1. 1L-SnS2/1L-Bi2Se3: HSE06 with a spin-orbit shift calculated band gap E_g of Bi2Se3 0.792 eV, calculated band gap E_g of SnS2 2.457 eV
2. ordered Cd0.8Zn0.2O in R3m, #160, hole carriers: HSE06+SOC absolute Seebeck coefficient S(T = 300 K) at doping level N = 1e+18 cm⁻³ 634 μV K⁻¹, absolute Seebeck coefficient S(T = 300 K) at doping level N = 1e+19 cm⁻³ 436 μV K⁻¹, absolute Seebeck coefficient S(T = 300 K) at doping level N = 1e+20 cm⁻³ 240 μV K⁻¹, absolute Seebeck coefficient S(T = 300 K) at doping level N = 1e+21 cm⁻³ 85 μV K⁻¹
3. intermetallic Mg5Au in P-62m, #189, 197Au Mössbauer effect: r2SCAN meta-GGA Au Mössbauer ΔE_Q -0.46 mm/s, Au-site V_zz -4.33 ×10²¹ V/m², Au-site field-gradient asymmetry parameter 0.00
4. PaMo5O16 in P2: r²SCAN+U shifted to the HSE06 gap linear absorption coefficient (direct transitions, 589 nm) 12 per μm
5. NaAgAu2Br6 (sodium silver gold bromide) in P1, #1: r²SCAN+rVV10 Ag-site V_zz 4.35 ×10²¹ V/m²
6. AuI3 (gold iodide) in P-1, #2: r²SCAN+rVV10 shifted to the HSE06 gap linear absorption coefficient (direct transitions, 589 nm) 35 per μm
7. I-42d ZnGeP2(101) on I-42d CuGaS2(101), fit 2: r²SCAN+rVV10 (remark: this method missed its lab check) valence band offset E_v(ZnGeP2) − E_v(CuGaS2) 0.06 eV, conduction band offset E_c(ZnGeP2) − E_c(CuGaS2) 0.17 eV
8. ScWMoO6 in P-31c: r²SCAN+SOC orbital moment per Mo atom (M ∥ c) -0.083 Bohr magnetons, m_orb(Mo) for M ∥ [1 −1 0] -0.075 Bohr magnetons
9. Rb2MgCrF6 (rubidium magnesium chromium fluoride) in I4/mmm, #139: r²SCAN+U shifted to the HSE06 gap direct absorption onset at α = 1 μm⁻¹ 4.52 eV, calculated absorption onset energy minus bandgap 0.07 eV, direct absorption onset at α = 10 μm⁻¹ 9.02 eV, linear absorption coefficient (direct transitions, 589 nm) 0.00 per μm, ideal PCE at 0.5 μm absorber thickness (direct transitions only) 0.0 %
10. intermetallic Fe2Rh4Ir3 in C2/m, #12: r²SCAN+SOC anisotropy constant K 1.83 MJ/m³, MAE 0.70 meV per magnetic atom
11. HfFeGe (hafnium iron germanide) in I4/mmm, #139: r²SCAN+SOC orbital moment per Fe atom (M ∥ c) 0.064 Bohr magnetons, Hf orbital magnetic moment (spin quantization axis along a) -0.021 Bohr magnetons
12. Y5AuZn2 in I4/mcm, 197Au Mössbauer spectrum: r2SCAN meta-GGA Au Mössbauer ΔE_Q -0.18 mm/s, Au-site V_zz -1.73 ×10²¹ V/m², Au-site field-gradient asymmetry parameter 0.00